First-principles data

Q: What does r²SCAN+rVV10 give for the clean Al(110) surface after uptake of 17.8 N atoms/nm² (0.90 nm² supercell) (remark: a rebuilt layer, which a real surface needn't reach; this method missed its lab check on level shifts)?
A: The electron work function is 3.33 eV and the shift in work function (ΔΦ) caused by the surface modification is -0.85 eV.

Task: estimate the rev-vdW-DF2 result for an adlayer of CH on Pt(111) (1.29 nm² cell) (remark: lies above a mixture of thinner and denser layers in rev-vdW-DF2).
Answer: φ (coverage 13.2 nm⁻²) 3.30 eV and average Bader charge per adsorbate at a coverage of 13.2 nm⁻² -0.20 e

Task: estimate the r2SCAN result for a self-supporting film (orientation (100), thickness 0.74 nm) of RhAl in Pm-3m (5-atomic-layer slab with two Al-terminated surfaces) (remark: this method missed its lab check on elements' work functions; magnetic here, unlike the bulk, perhaps spuriously).
Answer: Φ 4.03 eV

Task: estimate the r2SCAN result for a self-supporting film (orientation (111), thickness 1.07 nm) of NiAl in Pm-3m (thickness 13 atomic layers, two Al-terminated surfaces, plus an ordered top-side F adlayer, areal density 7.1 at./nm²) (remark: this method missed its lab check on elements' work functions).
Answer: (Φ_top + Φ_bottom)/2 6.03 eV

Q: What does r2SCAN give for a free-standing 1.19 nm thick (101) film of MoSi2 in I4/mmm (12 atomic layers, both faces Si-terminated and cut 0.99 Å above the next Mo layer) (remark: this method missed its lab check on elements' work functions)?
A: The Φ is 5.07 eV.

Task: estimate the r2SCAN result for a freestanding 1.06-nm-diameter nanowire oriented along the [100] direction of WSi2 in I4/mmm (modeled as a periodic W7Si14 cell of 21 atoms) (remark: this method missed its lab check on elements' work functions; magnetic here, unlike the bulk, perhaps spuriously).
Answer: Φ 4.77 eV

Task: estimate the RPBE on rescaled r²SCAN geometries result for a self-supporting film (orientation (111), thickness 1.23 nm) of CoSi2 in Fm-3m (slab of 12 atomic layers cleaved to leave Si 0.77 Å above the underlying Co plane on each face) (remark: this method missed its lab check on elements' work functions).
Answer: Φ 4.93 eV

Task: estimate the PBEsol on rescaled r²SCAN geometries result for a freestanding 1.22-nm-diameter nanowire oriented along the [111] direction of Ir in Fm-3m (55-atom repeat unit) (remark: this method missed its lab check on elements' work functions).
Answer: Φ 5.05 eV

Task: estimate the rev-vdW-DF2 result for Ni(111) slab with a NH2 adsorbate layer (supercell area of 0.85 nm²) (remark: lies above a mixture of thinner and denser layers in rev-vdW-DF2).
Answer: φ (coverage 10.6 nm⁻²) 2.97 eV and average Bader charge per adsorbate at a coverage of 10.6 nm⁻² -0.41 e

Q: What does r2SCAN give for a self-supporting film (orientation (100), thickness 0.54 nm) of Cu in Fm-3m (number of atomic layers N = 3) (remark: this method missed its lab check on elements' work functions)?
A: The Φ is 4.62 eV.

Task: estimate the r2SCAN result for a self-supporting film (orientation (0001), thickness 1.11 nm) of MoP in P-6m2 (thickness 7 atomic layers, two Mo-terminated surfaces, plus an ordered top-side N adlayer, areal density 5.5 at./nm²) (remark: this method missed its lab check on elements' work functions).
Answer: (Φ_top + Φ_bottom)/2 4.48 eV

Task: estimate the rev-vdW-DF2 result for an adlayer of CH2CHCH2 on Co/Si-terminated CoSi(100) (1.17 nm² cell).
Answer: φ (coverage 0.9 nm⁻²) 4.50 eV, average Bader charge per adsorbate at a coverage of 0.9 nm⁻² -0.68 e, φ (coverage 1.7 nm⁻²) 4.29 eV, average Bader charge per adsorbate at a coverage of 1.7 nm⁻² -0.70 e, φ (coverage 2.6 nm⁻²) 4.16 eV and average Bader charge per adsorbate at a coverage of 2.6 nm⁻² -0.73 e

Q: What does r²SCAN+rVV10 give for a pseudomorphic Os film on monolayer WS2 (1 monolayer)?
A: The electron work function is 3.87 eV, the shortest distance between the first layer and substrate S atoms is 2.12 Å, the Bader partial charge per atom in the first layer is 0.03 e, the magnitude of the Hirshfeld spin population N↑ − N↓ per atom in the top layer is 0.00 Bohr magnetons and the top-layer d-band centroid relative to the Fermi energy is -0.82 eV.

Task: estimate the rev-vdW-DF2 result for one Li atom on free-standing monolayer 1H-TaS2 with O in place of one S of the upper face (where it lands from above, in a periodic sheet of 48 atoms).
Answer: Φ (atom side) 5.55 eV

Q: What does rev-vdW-DF2//r²SCAN+rVV10 give for the clean Ag(111) surface after uptake of 13.9 Cl atoms/nm² (0.86 nm² supercell) (remark: a rebuilt layer, which a real surface needn't reach; r2SCAN+rVV10 missed its lab check on level shifts)?
A: The electron work function is 6.00 eV and the shift in work function (ΔΦ) caused by the surface modification is 1.26 eV.

Task: estimate the rev-vdW-DF2 result for CH3C adlayer on Si-terminated NiSi2(111) (supercell area of 1.15 nm²) (remark: the surface itself rearranges).
Answer: φ (coverage 4.3 nm⁻²) 4.07 eV, average Bader charge per adsorbate at a coverage of 4.3 nm⁻² -1.45 e, φ (coverage 5.2 nm⁻²) 4.00 eV, average Bader charge per adsorbate at a coverage of 5.2 nm⁻² -1.48 e, φ (coverage 6.1 nm⁻²) 3.95 eV and average Bader charge per adsorbate at a coverage of 6.1 nm⁻² -1.51 e